{"formula": "MoW2N3", "sg": "R32", "case": "neutral Mo vacancy, 24-atom cell", "xc": "revTPSS", "density of states within about 0.4 eV of the Fermi level [states/eV per atom]": 0.428}
{"formula": "cubic NiO (nickel monoxide)", "sg": "Fm-3m, No. 225", "xc": "PBEsol", "remark": "doubtful", "density of states within about 0.4 eV of the Fermi level [states/eV per atom]": 0.948}
{"formula": "Hg2STe", "sg": "R3m", "xc": "LAK", "density of states within about 0.4 eV of the Fermi level [states/eV per atom]": 0.058}
{"formula": "TiTaSi4", "sg": "Amm2", "case": "neutral Si vacancy (site 1 of 4), 30-atom cell", "xc": "r²SCAN+D3(BJ)", "density of states within about 0.4 eV of the Fermi level [states/eV per atom]": 0.287}
{"formula": "hexagonal NbMoS4", "sg": "P-6m2, No. 187", "case": "vanadium replacing niobium, 1 in 4", "xc": "PBE+D3(BJ)", "density of states within about 0.4 eV of the Fermi level [states/eV per atom]": 0.348, "spin polarisation near the Fermi level [%]": -7.52, "net spin moment of the cell [μB]": 1.467, "largest spin moment on one atom [μB]": 0.648}
{"formula": "rocksalt tantalum monocarbide", "sg": "Fm-3m, No. 225", "case": "O_i^{×} center, 32-atom cell", "xc": "PBE", "density of states within about 0.4 eV of the Fermi level [states/eV per atom]": 0.293}
{"formula": "TiMoS2Se2", "sg": "P3m1", "case": "As substituting for S (next to 3 Mo), 12.5% As", "xc": "LDA", "density of states within about 0.4 eV of the Fermi level [states/eV per atom]": 0.425}
{"formula": "lacunar spinel GaNb4Se8", "case": "Te_Se center (3-fold site), 12.5% Te", "xc": "r²SCAN", "remark": "doubtful", "density of states within about 0.4 eV of the Fermi level [states/eV per atom]": 0.426}
{"formula": "tetragonal FePtNi6", "sg": "P4/mmm, No. 123", "case": "V_Ni^{×} center (next to 8 Ni and 4 Pt), 32-atom cell", "xc": "LDA", "density of states within about 0.4 eV of the Fermi level [states/eV per atom]": 1.245, "spin polarisation near the Fermi level [%]": -45.53, "net spin moment of the cell [μB]": 26.07, "largest spin moment on one atom [μB]": 2.782}
{"formula": "fcc gold", "xc": "WC", "remark": "doubtful", "density of states within about 0.4 eV of the Fermi level [states/eV per atom]": 0.343}
{"formula": "rhombohedral CaInSb", "sg": "R3m, No. 160", "xc": "SCAN", "remark": "doubtful", "density of states within about 0.4 eV of the Fermi level [states/eV per atom]": 0.124}
{"formula": "C15 NbCr2", "sg": "Fd-3m, No. 227", "case": "Nb_Cr^{×} center, 24-atom cell", "xc": "PBEsol", "remark": "doubtful: the average over energy may be far from the value at the Fermi level itself, and can even change the other way", "density of states within about 0.4 eV of the Fermi level [states/eV per atom]": 0.967}
{"formula": "orthorhombic TaW2MoSe8", "sg": "Pmm2, No. 25", "case": "W_i^{×} center, 24-atom cell", "xc": "optB88-vdW", "remark": "doubtful: the cells may differ in a second way, such as a distortion that only some of them made, so their differences needn't come from the stated change", "density of states within about 0.4 eV of the Fermi level [states/eV per atom]": 0.254}
{"formula": "half-Heusler MgCuSn", "case": "Cd_Mg center, 1 in 8", "xc": "LDA", "density of states within about 0.4 eV of the Fermi level [states/eV per atom]": 0.317}
{"formula": "BaSr2Nb3O9", "sg": "P-3m1", "xc": "PW91", "density of states within about 0.4 eV of the Fermi level [states/eV per atom]": 0.240}
{"formula": "hexagonal Mg5Cd", "sg": "P-62m, No. 189", "xc": "PBEsol", "density of states within about 0.4 eV of the Fermi level [states/eV per atom]": 0.342, "highest zone-centre vibration of the computed cell [cm⁻¹]": 255.4, "Drude plasma energy (mean over directions) [eV]": 6.515, "Drude plasma energy (in the basal plane) [eV]": 6.140, "Drude plasma energy (along c) [eV]": 7.206, "resistivity times mean free path, ρλ (mean over directions) [10⁻¹⁶ Ω m²]": 11.08}